Calculated properties

| Crystal | Symmetry | Case | Method | Remark | Result |
|---|---|---|---|---|---|
| 4H-SiC | P6<sub>3</sub>mc | Ti on the Si site, on the quasi-cubic site of Si, net spin 0 μB at charge 0 and 1 μB at charge -1 | HSE06 | such values missed their lab check | emission FWHM at 0 K for hole capture in charge state -1 0.41 eV |
| monoclinic HfO<sub>2</sub> | - | Ir on the Hf site, net spin 1 μB at charge -4 and 0 μB at charge -5, in a metastable form at charge -5 | r2SCAN | one charge is never the lowest (negative U); an unsure charge correction; the host also self-traps holes; such values missed their lab check | emission FWHM at 0 K for hole capture in charge state -5 0.49 eV |